{"formula": "Ag₃Cu₇", "sg": "P4/mmm", "case": "(101) face, thickness t = 5.6 Å", "xc": "vdW-DF2", "work function [eV]": 4.83}